{"formula": "LiB₆C", "sg": "Amm2", "case": "gap: G0W0, wavelength: 1550, thickness: 500", "xc": "G0W0 from r2SCAN", "calculated G0W0 band gap to which the spectrum is shifted [eV]": 2.41}
{"formula": "LiSrP", "sg": "P4/nmm", "case": "gap: G0W0, wavelength: 589, thickness: 100", "xc": "G0W0 from r2SCAN", "calculated G0W0 band gap to which the spectrum is shifted [eV]": 1.94}
{"formula": "Mo₂Sb₃O₁₂B", "sg": "P1", "case": "gap: G0W0, wavelength: 589, thickness: 500", "xc": "G0W0 from r2SCAN", "calculated G0W0 band gap to which the spectrum is shifted [eV]": 4.01}
{"formula": "Sn₂OF₂", "sg": "C2/m", "case": "gap: G0W0, wavelength: 589, thickness: 500", "xc": "G0W0 from r2SCAN", "calculated G0W0 band gap to which the spectrum is shifted [eV]": 4.38}
{"formula": "BaLiSb", "sg": "P6₃/mmc", "xc": "G0W0 from r2SCAN", "calculated G0W0 band gap to which the spectrum is shifted [eV]": 1.64, "quasi-particle gap from single-shot GW [eV]": 1.64}
{"formula": "calcium monoaluminate (CaAl₂O₄)", "sg": "P6₃", "xc": "G0W0 from r2SCAN", "calculated G0W0 band gap to which the spectrum is shifted [eV]": 7.36, "quasi-particle gap from single-shot GW [eV]": 7.36}
{"formula": "metaboric acid (HBO₂)", "sg": "P2₁", "case": "gap: G0W0, wavelength: 157, thickness: 500", "xc": "G0W0 from r2SCAN", "calculated G0W0 band gap to which the spectrum is shifted [eV]": 10.86}
{"formula": "BeOHF", "sg": "Pna2₁", "case": "gap: G0W0, wavelength: 157, thickness: 500", "xc": "G0W0 from r2SCAN", "calculated G0W0 band gap to which the spectrum is shifted [eV]": 11.39}
{"formula": "Hg₈Sb₃O₄F₁₅", "sg": "P1̄", "case": "gap: G0W0, wavelength: 589, thickness: 500", "xc": "G0W0 from r2SCAN", "calculated G0W0 band gap to which the spectrum is shifted [eV]": 4.09}
{"formula": "As₈O₁₁", "sg": "P1", "xc": "G0W0 from r2SCAN", "calculated G0W0 band gap to which the spectrum is shifted [eV]": 3.59, "quasi-particle gap from single-shot GW [eV]": 3.59}